Computed values

We ran HSE06+rVV10 on r2SCAN+rVV10 geometries on one V atom on free-standing monolayer 1H-MoSe2 with a vacancy of one Mo and all its six Se neighbours (remark: the same calculation in r2SCAN+rVV10 missed its lab check; the top is a crossing of two electronic states; includes a lasting relaxation of the sheet; the empty opening is metastable) and found that its ETS (through-sheet penetration, free atom = 0) is -5.13 eV and its energy difference between the penetration transition state and an adatom on the pristine sheet, positive if the transition state is higher is -3.53 eV.
When an O vacancy near the interface of amorphous ZrO2 on amorphous Al2O3 (0.1 Å into the amorphous Al2O3 from interface 1, at a site bonded to 2 Al + 1 Zr) is calculated with HSE (remark: one site in one model; one charge is only metastable; the glass itself may hold the carrier; this method missed its lab check), the trap energy ET − EV for the -1/-2 transition, with respect to the a-ZrO2 valence band is 5.20 eV, the energy from the -1/-2 transition level up to the amorphous ZrO2 CBM is -0.14 eV, the trap energy ET − EV for the -1/-2 transition, with respect to the a-Al2O3 valence band is 5.25 eV and the energy from the -1/-2 transition level up to the amorphous Al2O3 CBM is 0.19 eV.